Relaxed structures from a DFT study of S on Sb's site at the Ga core of the 30° Shockley partial in GaSb (F-43m)

They can include metastable forms and reference structures, such as a clean host or a free molecule. Learned potentials proposed many of the starting structures, and made any amorphous part.

The defect in the dipole's cell (Ga288SSb287, charge +1), relaxed in r2SCAN:
576
Lattice="23.1983 -21.2788 1.0439 21.9976 21.2788 -0.9209 0 0 17.3492" pbc="T T T"
Sb 13.514 10.188 -0.39
Ga 16.033 11.081 -0.265
Ga 31.077 11.06 -0.312
Sb 18.604 6.642 -0.198
Sb 26.129 6.624 -0.161
Ga 21.116 7.512 -0.162
Ga 28.623 7.504 -0.218
Sb 21.087 10.167 -0.178
Sb 28.593 10.154 -0.225
Ga 23.594 11.045 -0.171
Sb 16.054 13.757 -0.247
Ga 18.589 14.6 -0.155
Ga 26.095 14.586 -0.165
Sb 23.709 3.085 -0.075
Ga 18.672 3.987 -0.124
Ga 26.2 3.972 -0.101
Sb 23.594 13.702 -0.135
Sb 26.121 17.242 -0.086
Sb 18.658 17.258 -0.062
Ga 21.179 18.158 -0.035
Ga 23.833 0.433 0.055
Ga 16.463 0.451 0.06
Sb 14.019 -0.482 0.151
Ga 14.038 -3.145 0.305
Ga 29.066 -3.094 0.27
Sb 31.687 -7.507 0.437
Sb 34.218 -3.89 0.442
Ga 11.611 -6.83 0.502
Ga 34.203 -6.573 0.541
Sb 11.629 -4.216 0.509
Sb 9.081 -7.587 0.641
Ga 6.61 -3.135 0.772
Ga 36.751 -3.035 0.93
Sb 6.648 -0.456 0.934
Ga 4.212 0.48 1.045
Sb 44.554 -0.451 1.16
Ga 42.07 0.461 1.227
Sb 36.891 -0.388 1.337
Sb 4.566 3.12 1.305
Ga 7.123 3.987 1.376
Sb 7.179 6.649 1.479
Ga 37.306 4.053 1.62
Sb 37.356 6.692 1.654
Ga 9.716 7.498 1.693
Sb 12.36 3.045 1.831
Sb 34.824 3.222 1.836
Ga 32.363 7.554 1.798
Sb 32.344 10.194 1.826
Ga 12.253 11.094 1.754
Ga 14.866 3.979 1.949
Sb 14.81 6.64 1.861
Sb 29.888 6.632 1.939
Ga 17.325 7.53 1.95
Sb 17.304 10.194 1.921
Sb 10.365 -0.676 2.007
Ga 29.947 3.978 2.01
Sb 22.374 6.626 2.017
Ga 24.876 7.504 2.009
Sb 24.843 10.158 1.995
Ga 27.342 11.036 1.952
Ga 19.824 11.057 1.984
Sb 19.836 13.716 2.019
Sb 27.332 13.687 1.985
Ga 22.348 14.598 2.041
Sb 32.509 -0.442 2.147
Sb 19.942 3.096 2.069
Sb 27.465 3.087 2.069
Ga 22.445 3.972 2.081
Sb 22.398 17.256 2.128
Ga 24.906 18.151 2.108
Sb 25.139 -0.453 2.213
Ga 20.1 0.446 2.246
Ga 27.633 0.435 2.17
Ga 22.766 -17.264 2.344
Sb 17.613 -0.448 2.29
Ga 12.735 0.437 2.263
Sb 20.256 -18.16 2.379
Sb 22.832 -14.61 2.428
Ga 25.344 -13.725 2.44
Ga 22.832 -6.639 2.441
Sb 22.772 -3.985 2.372
Ga 17.756 -3.101 2.397
Ga 25.274 -3.105 2.377
Ga 17.849 -13.705 2.493
Sb 17.854 -11.057 2.52
Sb 25.367 -11.067 2.473
Ga 20.353 -10.174 2.472
Ga 27.883 -10.188 2.52
Sb 20.33 -7.522 2.456
Sb 27.875 -7.529 2.495
Ga 15.316 -6.662 2.537
Sb 15.275 -4.007 2.483
Sb 30.349 -3.983 2.482
Ga 32.856 -3.057 2.538
Ga 30.389 -6.642 2.579
Ga 10.338 -3.266 2.616
Sb 32.939 -11.1 2.686
Ga 12.849 -10.221 2.664
Sb 12.836 -7.58 2.695
Sb 35.473 -7.505 2.741
Ga 34.791 0.711 2.66
Ga 7.828 -6.719 2.828
Sb 7.843 -4.075 2.888
Ga 38.001 -6.649 2.972
Ga 8.105 0.449 2.995
Sb 38.058 -3.986 3.062
Ga 40.607 -3.126 3.157
Sb 3.029 -0.458 3.209
Ga 0.553 0.459 3.269
Sb 40.87 -0.472 3.387
Ga 38.412 0.416 3.454
Sb 8.43 3.065 3.531
Sb 38.537 3.095 3.728
Ga 36.112 7.556 3.846
Ga 10.998 3.883 3.924
Sb 10.993 6.574 3.894
Ga 33.618 4.174 3.997
Sb 33.59 6.778 3.984
Ga 13.513 7.5 4.005
Sb 13.515 10.18 3.951
Ga 31.098 11.045 4.024
Sb 18.594 6.642 4.139
Ga 28.636 7.516 4.114
Sb 28.6 10.165 4.11
Ga 16.036 11.064 4.085
Sb 16.056 13.731 4.111
Sb 16.151 3.094 4.162
Sb 31.205 3.091 4.164
Ga 18.664 3.983 4.216
Ga 26.206 3.969 4.233
Sb 26.143 6.624 4.173
Ga 21.109 7.512 4.176
Sb 21.084 10.169 4.156
Ga 23.592 11.051 4.165
Sb 23.6 13.709 4.198
Ga 18.582 14.596 4.193
Ga 26.106 14.594 4.17
Sb 26.154 17.254 4.246
Ga 31.271 0.412 4.325
Sb 23.715 3.087 4.259
Sb 18.637 17.254 4.285
Ga 21.156 18.153 4.311
Sb 28.805 -0.456 4.4
Sb 21.4 -0.447 4.4
Ga 16.296 0.447 4.429
Ga 23.888 0.437 4.377
Sb 23.993 -18.16 4.507
Ga 26.518 -17.262 4.524
Ga 21.511 -3.1 4.531
Sb 13.794 -0.476 4.545
Ga 19.02 -17.262 4.568
Sb 19.084 -14.608 4.642
Sb 26.593 -14.605 4.613
Ga 21.585 -13.721 4.606
Sb 21.6 -11.065 4.638
Ga 24.106 -10.182 4.638
Sb 24.088 -7.526 4.62
Ga 26.598 -6.65 4.648
Ga 19.078 -6.643 4.627
Sb 19.021 -3.99 4.563
Sb 26.542 -3.996 4.57
Ga 14.011 -3.126 4.646
Ga 29.047 -3.101 4.612
Ga 29.118 -13.727 4.681
Sb 29.154 -11.062 4.704
Ga 16.607 -10.181 4.701
Sb 16.585 -7.533 4.691
Sb 14.122 -11.09 4.795
Ga 31.68 -10.182 4.827
Sb 31.694 -7.504 4.771
Ga 11.549 -6.656 4.85
Sb 34.242 -3.883 4.77
Ga 34.213 -6.569 4.869
Sb 11.525 -3.985 4.862
Sb 9.076 -7.584 4.979
Ga 6.667 -3.147 5.103
Ga 36.807 -3.078 5.234
Sb 6.898 -0.478 5.21
Ga 34.894 0.699 5.174
Ga 4.393 0.452 5.336
Sb 44.5 -0.458 5.544
Ga 42.028 0.458 5.619
Sb 4.588 3.109 5.631
Sb 37.183 -0.458 5.659
Ga 7.133 3.978 5.694
Sb 7.188 6.643 5.804
Ga 37.338 4.061 5.918
Sb 37.367 6.696 5.992
Ga 9.721 7.497 6.023
Sb 34.872 3.193 6.078
Ga 12.252 11.098 6.09
Sb 12.321 3.027 6.189
Sb 14.797 6.622 6.206
Ga 32.357 7.566 6.193
Sb 32.344 10.202 6.192
Ga 14.847 3.954 6.295
Ga 29.936 3.987 6.309
Sb 22.377 6.626 6.349
Sb 29.882 6.639 6.281
Ga 17.317 7.516 6.295
Ga 24.879 7.502 6.34
Sb 17.303 10.18 6.268
Sb 24.841 10.155 6.329
Ga 19.824 11.048 6.323
Ga 27.341 11.03 6.291
Sb 27.326 13.68 6.327
Sb 32.749 -0.378 6.421
Sb 19.949 3.097 6.403
Sb 27.457 3.088 6.412
Ga 22.45 3.972 6.417
Sb 19.842 13.707 6.355
Ga 22.353 14.596 6.376
Ga 24.916 18.157 6.433
Ga 20.129 0.447 6.542
Sb 22.409 17.254 6.456
Sb 17.648 -0.453 6.561
Sb 25.103 -0.456 6.586
Ga 27.581 0.435 6.563
Sb 20.244 -18.16 6.721
Ga 22.754 -17.261 6.689
Sb 22.768 -3.987 6.716
Ga 17.758 -3.106 6.721
Ga 25.269 -3.107 6.719
Sb 22.827 -14.607 6.768
Ga 17.857 -13.702 6.827
Ga 25.338 -13.716 6.781
Sb 25.369 -11.058 6.81
Ga 20.354 -10.174 6.814
Sb 20.328 -7.521 6.801
Sb 27.885 -7.517 6.831
Ga 22.829 -6.64 6.784
Sb 15.278 -4.013 6.802
Sb 30.373 -3.959 6.811
Ga 32.884 -3.014 6.849
Ga 12.568 0.421 6.763
Sb 17.856 -11.055 6.861
Ga 27.886 -10.179 6.86
Ga 15.322 -6.667 6.862
Ga 30.403 -6.625 6.909
Sb 32.941 -11.1 7.021
Ga 12.853 -10.232 6.966
Sb 12.842 -7.591 6.96
Sb 35.468 -7.501 7.079
Ga 10.307 -3.262 7.139
Ga 7.822 -6.733 7.172
Ga 37.998 -6.652 7.323
Sb 7.818 -4.091 7.259
Sb 38.047 -3.989 7.419
Ga 40.59 -3.121 7.508
Sb 3.083 -0.451 7.484
Ga 7.932 0.477 7.496
Ga 0.603 0.459 7.569
Sb 10.287 -0.669 7.747
Sb 40.775 -0.459 7.784
Ga 38.306 0.487 7.918
Sb 8.392 3.089 7.886
Sb 38.511 3.141 8.083
Sb 10.984 6.583 8.236
Ga 36.115 7.552 8.188
Ga 10.976 3.896 8.273
Ga 33.643 3.991 8.307
Sb 33.633 6.649 8.315
Ga 13.508 7.505 8.344
Sb 13.515 10.186 8.287
Ga 16.037 11.067 8.428
Ga 31.079 11.055 8.369
Sb 16.17 3.089 8.498
Sb 31.174 3.122 8.49
Ga 18.672 3.988 8.55
Sb 18.604 6.643 8.477
Sb 26.131 6.622 8.514
Ga 21.116 7.512 8.511
Ga 28.626 7.501 8.458
Sb 21.086 10.167 8.495
Sb 28.593 10.152 8.45
Ga 23.593 11.046 8.502
Sb 16.063 13.739 8.456
Sb 23.593 13.702 8.537
Ga 18.594 14.594 8.526
Ga 26.094 14.586 8.508
Ga 31.416 0.485 8.568
Sb 23.711 3.085 8.601
Ga 26.204 3.97 8.576
Sb 26.12 17.242 8.586
Sb 18.665 17.252 8.607
Ga 21.184 18.157 8.644
Sb 28.926 -0.446 8.703
Ga 23.839 0.433 8.737
Ga 16.462 0.451 8.734
Sb 24.003 -18.16 8.838
Sb 14.019 -0.483 8.824
Sb 21.347 -0.448 8.753
Ga 19.017 -17.264 8.913
Ga 26.527 -17.264 8.851
Sb 26.598 -14.607 8.942
Ga 21.582 -13.72 8.947
Sb 19.005 -3.988 8.903
Sb 26.556 -3.985 8.906
Ga 21.498 -3.1 8.87
Ga 29.066 -3.095 8.942
Sb 19.08 -14.608 8.984
Ga 29.125 -13.736 9.011
Sb 21.604 -11.064 8.977
Sb 29.156 -11.068 9.039
Ga 16.594 -10.187 9.04
Ga 24.11 -10.178 8.977
Sb 16.568 -7.535 9.032
Sb 24.098 -7.522 8.957
Ga 19.062 -6.642 8.967
Ga 26.608 -6.641 8.984
Ga 14.037 -3.146 8.979
Sb 14.1 -11.076 9.137
Sb 31.689 -7.504 9.109
Sb 34.217 -3.88 9.107
Ga 31.679 -10.183 9.161
Ga 11.61 -6.83 9.175
Ga 34.205 -6.566 9.206
Sb 11.628 -4.216 9.182
Sb 9.081 -7.591 9.318
Ga 6.609 -3.135 9.445
Ga 36.765 -3.064 9.577
Sb 6.645 -0.456 9.606
Ga 4.21 0.481 9.717
Sb 44.561 -0.454 9.869
Ga 42.075 0.451 9.935
Sb 4.566 3.122 9.978
Ga 7.123 3.99 10.049
Sb 36.963 -0.427 10.073
Sb 7.18 6.652 10.154
Ga 37.32 4.03 10.305
Sb 37.362 6.674 10.34
Ga 9.717 7.503 10.367
Ga 12.256 11.101 10.429
Sb 12.36 3.045 10.505
Sb 34.838 3.197 10.516
Sb 14.811 6.638 10.537
Ga 32.37 7.542 10.488
Sb 32.347 10.185 10.508
Ga 14.866 3.977 10.624
Sb 29.889 6.631 10.618
Ga 17.328 7.522 10.63
Sb 17.309 10.184 10.607
Ga 27.341 11.035 10.626
Sb 10.364 -0.675 10.675
Sb 19.942 3.095 10.743
Sb 27.468 3.086 10.749
Ga 29.95 3.978 10.689
Sb 22.374 6.626 10.69
Ga 24.875 7.504 10.682
Sb 24.842 10.157 10.668
Ga 19.829 11.051 10.661
Sb 19.843 13.709 10.696
Sb 27.332 13.686 10.658
Ga 22.354 14.593 10.717
Sb 32.536 -0.422 10.83
Ga 22.444 3.972 10.755
Sb 22.406 17.251 10.803
Ga 24.912 18.15 10.784
Sb 25.15 -0.452 10.898
Ga 12.733 0.436 10.936
Ga 20.098 0.445 10.92
Ga 27.648 0.435 10.864
Ga 22.764 -17.265 11.025
Sb 22.772 -3.984 11.047
Sb 17.611 -0.449 10.964
Sb 20.254 -18.167 11.057
Sb 22.831 -14.611 11.104
Ga 25.344 -13.723 11.116
Sb 25.369 -11.065 11.148
Ga 20.352 -10.177 11.148
Sb 20.33 -7.524 11.132
Ga 22.831 -6.639 11.116
Ga 17.754 -3.102 11.071
Ga 25.275 -3.104 11.053
Ga 17.85 -13.711 11.169
Sb 17.854 -11.062 11.196
Ga 27.886 -10.184 11.195
Sb 27.879 -7.524 11.17
Ga 15.314 -6.663 11.211
Sb 15.273 -4.008 11.157
Sb 30.354 -3.976 11.155
Ga 32.858 -3.039 11.201
Ga 12.849 -10.223 11.335
Ga 30.395 -6.635 11.251
Ga 10.337 -3.265 11.288
Ga 34.861 0.667 11.289
Sb 32.942 -11.093 11.36
Sb 12.835 -7.582 11.368
Sb 35.477 -7.491 11.412
Ga 7.827 -6.718 11.501
Sb 7.842 -4.075 11.56
Ga 38.002 -6.636 11.667
Sb 38.071 -3.95 11.736
Ga 8.107 0.451 11.666
Ga 40.633 -3.138 11.834
Sb 3.048 -0.46 11.89
Ga 0.577 0.458 11.954
Sb 40.852 -0.485 12.116
Ga 38.365 0.365 12.239
Sb 8.432 3.067 12.204
Sb 38.516 3.061 12.446
Ga 36.109 7.559 12.516
Ga 10.999 3.884 12.598
Sb 10.995 6.576 12.568
Sb 13.516 10.183 12.624
Ga 33.64 4.128 12.69
Sb 33.601 6.742 12.67
Ga 13.515 7.501 12.679
Ga 31.095 11.048 12.697
Sb 16.151 3.092 12.836
Sb 31.211 3.091 12.847
Sb 18.597 6.635 12.816
Sb 26.141 6.625 12.848
Ga 28.634 7.516 12.79
Sb 21.087 10.166 12.832
Sb 28.599 10.166 12.785
Ga 23.595 11.048 12.84
Ga 16.036 11.065 12.763
Sb 16.061 13.738 12.793
Ga 26.11 14.592 12.845
Sb 23.714 3.088 12.934
Ga 18.665 3.978 12.891
Ga 26.205 3.971 12.909
Ga 21.11 7.509 12.851
Sb 23.605 13.706 12.874
Ga 18.591 14.587 12.87
Sb 26.158 17.252 12.921
Ga 31.329 0.418 13.032
Sb 18.65 17.243 12.962
Ga 21.169 18.146 12.987
Sb 21.397 -0.448 13.074
Sb 28.849 -0.449 13.09
Ga 16.293 0.446 13.103
Ga 23.884 0.437 13.052
Sb 24.002 -18.159 13.183
Ga 19.014 -17.291 13.25
Ga 26.526 -17.257 13.199
Sb 19.019 -3.991 13.237
Sb 26.547 -3.992 13.245
Ga 21.51 -3.1 13.206
Sb 13.791 -0.477 13.218
Sb 19.075 -14.628 13.319
Sb 26.599 -14.6 13.288
Ga 21.579 -13.731 13.281
Sb 21.597 -11.071 13.313
Ga 24.104 -10.184 13.312
Sb 24.089 -7.526 13.294
Ga 19.077 -6.644 13.301
Ga 26.6 -6.648 13.323
Ga 14.01 -3.126 13.32
Ga 29.054 -3.097 13.289
Ga 29.125 -13.717 13.355
Sb 29.164 -11.05 13.378
Ga 16.605 -10.182 13.374
Sb 16.583 -7.534 13.365
Sb 31.711 -7.477 13.444
Sb 34.254 -3.822 13.443
Sb 14.119 -11.088 13.468
Ga 31.692 -10.163 13.501
Ga 11.547 -6.654 13.522
Ga 34.241 -6.538 13.542
Sb 11.523 -3.983 13.535
Sb 9.074 -7.582 13.652
Ga 6.67 -3.146 13.777
Ga 35.043 0.625 13.805
Ga 36.827 -2.98 13.904
Sb 6.913 -0.479 13.885
Ga 4.413 0.453 14.01
Sb 44.52 -0.464 14.224
S 37.205 -0.445 14.284
Ga 42.056 0.46 14.299
Sb 4.595 3.111 14.305
Ga 7.139 3.982 14.368
Sb 7.193 6.647 14.478
Ga 37.331 4.101 14.599
Sb 37.364 6.725 14.668
Ga 9.725 7.503 14.696
Sb 34.911 3.133 14.771
Ga 12.257 11.104 14.762
Sb 12.321 3.026 14.863
Sb 14.798 6.621 14.88
Ga 32.356 7.566 14.859
Sb 17.306 10.176 14.94
Sb 32.342 10.203 14.861
Ga 14.847 3.953 14.969
Ga 29.935 3.987 14.989
Sb 22.377 6.626 15.025
Sb 29.88 6.639 14.955
Ga 17.318 7.511 14.968
Ga 24.878 7.503 15.015
Sb 24.842 10.155 15.005
Ga 19.827 11.044 14.998
Ga 27.34 11.031 14.966
Sb 19.847 13.703 15.033
Sb 27.327 13.68 15.003
Sb 32.843 -0.384 15.119
Sb 19.948 3.095 15.078
Sb 27.456 3.088 15.086
Ga 22.448 3.973 15.091
Ga 22.358 14.592 15.051
Sb 22.414 17.25 15.134
Ga 24.921 18.155 15.109
Sb 17.645 -0.453 15.235
Ga 20.125 0.445 15.215
Ga 27.582 0.435 15.233
Sb 25.104 -0.456 15.255
Sb 20.259 -18.162 15.399
Ga 22.768 -17.258 15.363
Sb 22.83 -14.605 15.443
Sb 22.768 -3.986 15.39
Ga 17.757 -3.106 15.395
Ga 25.269 -3.107 15.393
Ga 12.568 0.42 15.439
Ga 17.861 -13.698 15.5
Ga 25.341 -13.713 15.455
Sb 17.857 -11.052 15.535
Sb 25.371 -11.056 15.484
Ga 20.355 -10.172 15.487
Ga 27.889 -10.176 15.534
Sb 20.328 -7.521 15.474
Sb 27.89 -7.514 15.505
Ga 15.321 -6.665 15.536
Ga 22.829 -6.64 15.457
Sb 15.277 -4.012 15.476
Sb 30.376 -3.957 15.488
Ga 32.887 -3.018 15.546
Ga 12.849 -10.225 15.636
Sb 12.839 -7.586 15.632
Ga 30.409 -6.622 15.586
Sb 32.944 -11.092 15.696
Sb 35.467 -7.488 15.755
Ga 7.822 -6.73 15.846
Ga 10.307 -3.261 15.815
Sb 7.819 -4.09 15.934
Ga 37.981 -6.6 15.97
Sb 38.042 -3.904 16.099
Ga 40.605 -3.118 16.176
Sb 3.103 -0.453 16.155
Ga 0.629 0.459 16.237
Ga 7.937 0.477 16.174
Sb 10.289 -0.669 16.429
Sb 40.729 -0.455 16.411
Ga 38.243 0.486 16.532
Sb 8.393 3.09 16.561
Sb 38.502 3.147 16.74
Ga 10.977 3.897 16.947
Sb 10.984 6.585 16.909
Ga 36.104 7.572 16.861
Ga 33.646 3.991 16.973
Sb 33.63 6.651 16.976
Ga 13.509 7.506 17.016
Ga 31.429 0.477 17.236
Sb 16.17 3.089 17.172
Sb 31.178 3.117 17.162
Sb 21.343 -0.448 17.424
Sb 28.93 -0.446 17.364
Sb 24.013 -18.16 17.512
Ga 26.535 -17.262 17.525
Ga 21.498 -3.1 17.544
Ga 19.021 -17.268 17.582
Sb 26.6 -14.606 17.616
Ga 21.582 -13.722 17.621
Sb 24.098 -7.522 17.63
Ga 19.063 -6.641 17.641
Sb 19.004 -3.987 17.577
Sb 26.556 -3.985 17.579
Sb 19.077 -14.61 17.657
Ga 29.127 -13.736 17.686
Sb 21.603 -11.065 17.65
Sb 29.156 -11.069 17.713
Ga 16.594 -10.184 17.713
Ga 24.11 -10.179 17.651
Sb 16.568 -7.532 17.705
Ga 26.609 -6.642 17.657
Sb 14.095 -11.061 17.809
Ga 31.679 -10.184 17.838
